| compound | symmetry | system | functional | remark | result |
|---|---|---|---|---|---|
| monoclinic (P21/c) ZrO2 with Ge on 6.25% of the cation sites | - | clamped to the polar phase's (001) plane at -2% biaxial strain, in its own lowest orientation, one quasi-random Zr30Ge2O64 cell | PBEsol | not checked against measurements | pseudocubic lattice parameter, shortest axis 4.932 Å; median of the three pseudocubic lattice parameters 5.173 Å; longest pseudocubic lattice parameter 5.369 Å |
| alpha-Al2O3 | R-3c | Ge on Al's site next to interstitial H, charge -1, spin 1/2, about C3 symmetry, nucleus: O with 3 Al at 1.80 to 1.90 Å, 2.46 Å from the atom with the most spin, mean of 3 alike | HSE06 | - | isotropic ¹⁷O hyperfine constant A_iso -50.3 MHz; anisotropic part b of the ¹⁷O hyperfine interaction (A∥ = a_iso + 2b) -10.2 MHz; ¹⁷O quadrupolar coupling constant CQ 2.47 MHz; electric field gradient asymmetry parameter 0.82; Voronoi spin population of the atom 0.069 electrons; s-orbital spin population in the atom's PAW sphere 0.006 electrons |
| Si(100)-(2×1), with one NH2 and one H on each dimer, and every NH2 on the same side of the row | - | Cl atom (in ClMoO2; bonded to Mo) of the adsorbed product of the step N-H* + MoO2Cl2 → N-MoO2Cl* + HCl, coverage 0.85 per nm² | r2SCAN ΔSCF on r2SCAN+rVV10 geometries | not checked against measurements; the product may have lower forms; less sure, as electrons probably drifted into a level that the hole pulls down | Cl 2p3/2 BE shift (reference: Cl attached to Mo in MoO2Cl2 vapor) -2.89 eV; electronic relaxation part of the chlorine 2p3/2 XPS shift, referenced to Cl attached to Mo in MoO2Cl2 vapour -1.52 eV |
| gas-phase reaction NbCl5(OMe2) → NbCl5 + Me2O | - | - | ωB97M-V//PBE0-D3(BJ) | not checked against measurements | bond dissociation enthalpy at 298 K 76.6 kJ mol⁻¹; Gibbs energy change on reaction at 298 K and 1 bar 30 kJ mol⁻¹; Gibbs energy change on reaction at 500 K and 1 bar -2 kJ mol⁻¹; Gibbs energy change on reaction at 700 K and 1 bar -32 kJ mol⁻¹ |
| a vacancy of O at the 180° domain wall on (110) in polar orthorhombic (Pca21) Hf0.5Zr0.5O2 | - | with the tetragonal pattern reversed and the polar layers in register, cations ordered in planes that alternate along c, charge +2, defect at (0.25, 0.25, 0.25) of the non-polar parent's cell, 4-fold O site, one defect per 74 Å² of wall | HSE06 on r2SCAN+rVV10 geometries | not checked against measurements; uncorrected for its images' field, which can attract the wall | defect binding energy at the domain wall, where positive values favor binding 0.094 eV; unsigned energy difference of the defect between the two domains 0.142 eV |
| amorphous In-Ga-O with In:Ga = 3:1 | - | Ga atom (neighbours O at 1.83, 1.87, 1.89, 1.89 and 2.21 Å; nearest metal In at 2.82 Å), no defects, quench #4 | r2SCAN | not checked against measurements; a learned potential made the glass | initial-state gallium 1s core-electron binding energy minus its mean value in the film without defects 0.03 eV |
| gas-phase reaction SeMe(hmds) → SeMe + hmds | - | hmds: bis(trimethylsilyl)amido | a collision-limit estimate on ωB97M(2)//PBE0-D3(BJ) | not checked against measurements | upper bound on log10(k∞/s⁻¹) at 200 °C -9.9; upper bound on log10(k∞/s⁻¹) at 300 °C -4.7; upper bound on log10(k∞/s⁻¹) at 400 °C -1.1 |
| IrAl | Pm-3m | free-standing 0.96 nm diameter [100] nanowire, 16 atoms per repeat, as Al8Ir8 | PBEsol on rescaled r2SCAN geometries | - | DOS at EF 0.422 states/(eV atom) |
| α-cristobalite SiO2(101) surface with a single-silanol density of 4.9 nm⁻² | - | reaction O-AlMeCl* + H2O → O-AlCl(OH)* + CH4 (co-reactant's ligand exchange; following O-H* + AlMe2Cl → O-AlMeCl* + CH4; the grafted Al is bonded to one O and one OH of the surface), surface supercell of 1.63 nm² | transition-state theory on ωB97M-V//r2SCAN+rVV10 | r2SCAN+rVV10 missed its lab check on barriers | log10 of the rate constant in s⁻¹ from the adsorbed state at 400 °C 2.7 |
| amorphous Ta2O5 with 4.7 OH per nm² | - | HfCl4 adsorbed on a full inhibitor layer of acetylacetone (enol) (bound by Hacac + OH* → C5H7O2* + H2O; 3.1 per nm²), less one molecule per cell,, 1.27 nm² cell | transition-state theory on r2SCAN+rVV10 | not checked against measurements; one patch of a glass that a learned potential made; the slab has a lower form; with estimated vibrations | Arrhenius activation energy for molecular desorption (250 °C) 2.58 eV; log10 of the attempt frequency for molecular desorption in s⁻¹ at 250 °C 17.5; base-10 logarithm of the rate constant for desorption of the intact molecule in s⁻¹ at 150 °C -13.3; base-10 logarithm of the rate constant for desorption of the intact molecule in s⁻¹ at 250 °C -7.4; base-10 logarithm of the rate constant for desorption of the intact molecule in s⁻¹ at 350 °C -3.4 |
| freestanding (011)-oriented ZrO2 thin film 8 cation layers thick, cut from the ferroelectric orthorhombic Pca2_1 phase | - | polarization axis c, -3% applied biaxial strain, adsorbate-free, faces identified by their as-cleaved polarity | LDA on r2SCAN+rVV10 geometries | not checked against measurements | energy of the equally strained parent crystal relative to the unstrained bulk monoclinic (P21/c) phase 64.5 meV per cation |
| gaseous ReO2F3⁻ | - | doublet, anion of: trifluorodioxorhenium | ωB97X-D3(BJ) | - | θ_max(F–Re–O) 120 °; O–Re–O angle 120 ° |
| elementary step BBB* + * → B2* + B* on CoSi2(111) with Si termination | - | - | optB88-vdW//rev-vdW-DF2 | not checked against measurements; a pose that displaces a surface atom is lower | energy of reaction with all species adsorbed separately -0.12 eV |
| gaseous CdF2 | - | name: cadmium difluoride | r2SCAN-D4//ωB97X-D3(BJ) | not checked against measurements | IE_ad 12.61 eV; vertical electron affinity 0.71 eV; electron affinity (adiabatic) 1.41 eV; anion VDE 2.56 eV |
| Ta(CH3)Cl* on the N-terminated ε-TaN(10-11) surface | - | - | RPBE//rev-vdW-DF2 | the same calculation in rev-vdW-DF2 missed its lab check | reaction energy to form it from solid tantalum and gaseous CH4, HCl and H2 -1.02 eV |
| C1 W1 | No. 187 | freestanding NW (wire axis ∥ [2-1-10], D = 0.43 nm), 4 atoms per unit cell, composition W2C2, T = 300 K, transport along the wire axis | PBEsol + non-self-consistent spin-orbit coupling on rescaled r2SCAN geometries | not checked against measurements; partly reconstructed from the ideal cut | G_ball (ΔEF = -0.2 eV) 2.01 G₀; G_ball (ΔEF = -0.1 eV) 2.51 G₀; G_ball (ΔEF = +0.1 eV) 3.00 G₀; G_ball (ΔEF = +0.2 eV) 2.98 G₀ |
| aqueous cleavage of the B-N bond of B(OH)2-NHB(NH2)2 (a cluster model of boron nitride) by HF with H3O⁺ | - | microsolvated by 3 additional H2O, c(preassociated etchant) = 1 mol/L, competing associative path, not the lowest path found | ωB97M-V/SMD//B3LYP-D4 | this method missed its lab check | Gibbs free energy of activation ΔG‡ at 25 °C for the greatest climb from the reactants or any previously reached minimum 51.9 kJ mol⁻¹ |
| h-BN | P63/mmc | interstitial Si | G0W0 from r2SCAN + r2SCAN+rVV10 relaxation energies | a lower state may be missing; an unsure finite-size correction; the host's gap may be too narrow; not converged with the cell's size; not checked against measurements | (+2/+1) charge transition level above the VBM 2.71 eV |
| O-terminated TiN(111) (1 ML of O on the sites of the next N layer, with H on one third of the O atoms) | - | Xe atom (no bond to the surface) of reacted XeF2 (split into Xe (with no bond to the surface) and 2 × F (on Ti)), θ = 1.08 nm⁻² | PBEsol ΔSCF on r2SCAN+rVV10 geometries | its lab check passed, but had no case like this; an idealized termination; other products may be lower; the hole is probably overscreened in this small cell | Fermi-referenced Xe 3d5/2 XPS binding energy calibrated to a single measured peak 671.32 eV |
| NiSi | Pnma | free-standing 0.77 nm thick (100) film, 12 atomic layers, both faces Si-terminated and cut 0.87 Å above the next Ni layer, with 5.4 F atoms/nm² adsorbed in an ordered layer on the top face | RPBE on rescaled r2SCAN geometries | not checked against measurements | E_ads per F atom (vs. ½ F2, negative = exothermic, ZPE excluded) -3.99 eV |
| Al2 Lu1 | No. 227 | off-center C on the Al site | r2SCAN + defect scattering theory | not checked against measurements | residual resistivity increase per at.% of defects, dilute limit 25.1 μΩ cm per at.% |
| amorphous InGaZnO4 cooled from the melt at 3 K/ps | - | O atom (bonded to 1 In, 1 Ga and 1 Zn; 3.01 Å from the defect) at interstitial H (charge -1; as H on metal; nearest metals In at 1.7 Å, Zn at 2.5 Å, Ga at 2.7 Å, Ga at 2.7 Å and Ga at 3.6 Å) | LAK on r2SCAN geometries | such values missed their lab check; a learned potential made the glass; usually not the lowest form at this charge; includes a lasting rearrangement of the glass | ¹⁷O C_Q 3.44 MHz |
| gas-phase dissociative ionization e⁻ + MoCl2(PMe3)2 → MoCl(PMe3)2⁺ + Cl + 2 e⁻ | - | - | ωB97M-V//ωB97X-D3(BJ) | not checked against measurements; a ground state's spin is unsure | thermochemical threshold Eth(0 K) 9.84 eV |
| Ir/Ir(111), single adatom at an A-type step with alternating Ir and Mn edge atoms | - | - | transition-state theory on r2SCAN+rVV10 with PBEsol's prefactor | this method missed its lab check on barriers; the adatom is metastable, as it's lower once it enters or rearranges the surface; the added element's arrangement is assumed | adatom jump rate per path on the terrace at 25 °C 540000 s⁻¹; adatom jump rate per path on the terrace at 100 °C 1.2e+07 s⁻¹; adatom jump rate per path on the terrace at 250 °C 4.2e+08 s⁻¹; adatom jump rate per path on the terrace at 400 °C 3e+09 s⁻¹ |